Calculated properties

When the etch step (*O)2SiF2 + HBr(g) → (*O)SiBrF2 + *OH (HBr breaking the Si-O back bond) on low-quartz SiO2 (0001) surface covered with geminal silanols at 9.7 OH groups per nm² (supercell cross-section 1.44 nm²) is calculated with HSE06-D3(BJ)//r²SCAN+rVV10 with a CCSD(T) cluster correction (remark: not checked against measurements), the adsorption energy before reaction (negative if bound) is -0.51 eV and the reaction energy (from the separated reactants to the product) is 0.80 eV.

When the etch step Cl2(g) → Cl (on a further Si and a further Si) + Cl (on a further Si), with the surface's Si-Si parted (the first reaction of Cl2 near the Si-Si back bond of (*Si)SiCl3; once the site has reacted with 2 HCl) on H-terminated Si(100)-(2×1), one H per dimer atom (1.18 nm^2 surface supercell) is calculated with rev-vdW-DF2//r²SCAN+rVV10 (remark: not checked against measurements), the adsorption energy before reaction (negative if bound) is -0.24 eV and the reaction energy (from the separated reactants to the product) is -0.61 eV.

When the reaction SiHCl3(g) → SiHCl2* + Cl* (dissociative adsorption) at the two atoms of one dimer (bare Ge and bare Ge) on pseudomorphic Si0.5Ge0.5(001)-2×1 on the Si lattice (−2.0% strain), with co-adsorbed H on sites surrounding the reaction site (periodic surface cell, 2.36 nm²) is calculated with HSE06-D3(BJ)//r²SCAN+rVV10 (remark: not checked against measurements; one random arrangement of the alloy), the adsorption energy before reaction (negative if bound) is -0.62 eV and the reaction energy (from the separated reactants to the product) is -1.86 eV.